Computed values

Task: estimate the r²SCAN+rVV10 with HSE06 band edges result for the I_Se defect in ordered GeSe0.75S0.25 (P-1, No. 2) (ordered alloy, 2i site 3-fold coordinated by Ge, average bond length 2.57 Å, elemental reservoirs) (remark: not checked against measurements).
Answer: formation energy (EF = Eg/2) 0.98 eV and lowest-formation-energy charge state at midgap 1 e

Task: estimate the rev-vdW-DF2 result for the band of the Si-O stretch of OH bonded to Ru and Si (mixed with the bend of CH bonded to two C and Ru; one mode per cell) at the reacting site after the step O-H* + RuCp2 → O-Ru(C5H5)* + CpH on α-cristobalite SiO2(101) with 4.9 single silanols per nm² (1.6 nm² cell) (remark: such values missed their lab check in r2SCAN+rVV10; the product may have lower forms).
Answer: band position (harmonic approximation) 836 cm⁻¹